DFT results

PBE+U gives MgAg2FeF7 (space group Ima2) a formation energy per atom of -2.48 eV per atom. PBEsol predicts that In2AlNSb2 (space group P3m1) has a formation energy per atom of 0.07 eV per atom. PBE predicts that orthorhombic TaNbMo2P4 (space group Amm2) has a formation energy per atom of -0.82 eV per atom. LDA predicts that hexagonal Cs3Ag3Bi2 (space group P-6m2) has a formation energy per atom of 0.23 eV per atom. PET-OMat-S (machine-learned potential) predicts that monoclinic CoNiGeSi (space group Pm) has a formation energy per atom of -0.37 eV per atom. PBEsol gives monoclinic ordered Mg0.5Zn0.5Te (space group Cm) a formation energy per atom of -0.59 eV per atom. r²SCAN gives rhombohedral ordered AlP0.5As0.5 (space group R3m) a formation energy per atom of -0.69 eV per atom. SevenNet-l3i5+D3(BJ) (machine-learned potential) predicts that trigonal Zr2TiO6 (space group P-3m1) has a formation energy per atom of -3.16 eV per atom. PET-MAD-S 1.6 (machine-learned potential) gives Pb2SiC2 (space group R3m) (remark: doubtful: it relaxed to a cell whose proportions differ from the given one's by over 8%) a formation energy per atom of 1.37 eV per atom. PBE gives tetragonal LaSi2TaO8 (space group I-4m2) a formation energy per atom of -2.85 eV per atom. SevenNet-0 (machine-learned potential) gives orthorhombic CoPtNi2 (space group Pmm2) a formation energy per atom of -0.03 eV per atom. PBEsol predicts that monoclinic K2SnGeCl6 (space group Pm) has a formation energy per atom of -1.40 eV per atom. revPBE gives trigonal ordered Ge0.875Sn0.125 (space group P3m1) (remark: doubtful: it includes the strain energy of another functional's geometry) a formation energy per atom of 0.06 eV per atom. PBEsol+D3(BJ) predicts that InGa2As3 (space group P3m1) has a formation energy per atom of -0.20 eV per atom. rev-vdW-DF2 gives Al2Se2Te (space group R3m) a formation energy per atom of -0.63 eV per atom. LDA predicts that a sheet of V2S3Se (remark: doubtful) has a formation energy per atom of -0.93 eV per atom. PBE gives tetragonal MnPd4 (space group I4/mmm) a formation energy per atom of -0.12 eV per atom. AM05 predicts that monoclinic TaTi3Si3Ge (space group Pm) (remark: doubtful: it includes the strain energy of another functional's geometry) has a formation energy per atom of -0.53 eV per atom. r²SCAN gives trigonal ZrSnS4 (space group P3m1) (remark: doubtful: it includes the strain energy of another functional's geometry) a formation energy per atom of -1.18 eV per atom. LDA predicts that monoclinic SnCdSeTe (space group Pm) (remark: doubtful: it includes the strain energy of another functional's geometry) has a formation energy per atom of -0.32 eV per atom. vdW-DF-C09 gives FePTe3 (space group C2/m) a formation energy per atom of 0.07 eV per atom. revPBE predicts that hexagonal BaTaS3 (space group P63/mmc) has a formation energy per atom of -1.59 eV per atom. WC gives orthorhombic MnFePtNi (space group Pmmm) (remark: not the ground state; doubtful: it includes the strain energy of another functional's geometry) a formation energy per atom of -0.09 eV per atom. PBEsol predicts that orthorhombic Cs4Si3S3 (space group Fmm2) has a formation energy per atom of -0.55 eV per atom. PBEsol gives orthorhombic YGdCuO4 (space group Cmcm) a formation energy per atom of -2.74 eV per atom. PBE predicts that monoclinic BaNCTeCl (space group P21/m) has a formation energy per atom of -0.94 eV per atom. PBE gives trigonal Ca2PbH6 (space group P-3m1) a formation energy per atom of -0.21 eV per atom. SCAN gives monoclinic Pb3Zr2SnO9 (space group Cm) (remark: doubtful: it includes the strain energy of another functional's geometry) a formation energy per atom of -2.37 eV per atom. PBE+U predicts that orthorhombic La3YV4O16 (space group C222) has a formation energy per atom of -3.22 eV per atom. MACE-MPA-0+D3(BJ) (machine-learned potential) predicts that monoclinic GeSn3S5Se3 (space group Pm) has a formation energy per atom of -0.42 eV per atom. PBE gives monoclinic ordered Sc0.875Ga0.125N (space group P2/m) a formation energy per atom of -1.65 eV per atom. MACE-MPA-0 (machine-learned potential) gives trigonal MgCd5O6 (space group P3m1) a formation energy per atom of -1.39 eV per atom.